According to r²SCAN+rVV10, Zn2BeO3 in Cmc21 (temperature: 300) has a maximum directional lattice thermal conductivity at room temperature from the Boltzmann transport equation with r2SCAN of 22.48 W/(m K), a lattice contribution to the thermal conductivity at room temperature (directional average, single isotope per element, r2SCAN + BTE) of 22.21 W/(m K), a four-phonon contribution to the total scattering rate of heat-carrying phonons at room temperature (BTE, r2SCAN) of 5.4 %, a thermal-conductivity-weighted median phonon mean free path at room temperature from r2SCAN BTE calculations of 164.5 nm, a phononic thermal conductivity κph parallel to the crystallographic a axis at room temperature from the BTE at the r2SCAN level of 18.86 W/(m K) and a r2SCAN lattice thermal conductivity κL in the b direction at room temperature from the phonon Boltzmann equation of 21.18 W/(m K).
According to r²SCAN+rVV10, the (111) surface of BaSnSb2 in I4/mcm has a surface energy σ of 0.6 J m-2.
At the r²SCAN level, TiFe₆Ga₆ intermetallic in Immm shows a compression modulus of 129 GPa.
According to HSE06, the bismuth magnesium tin oxide Bi₂MgSnO₆ in P2₁/c has a computed band gap of 4.0 eV.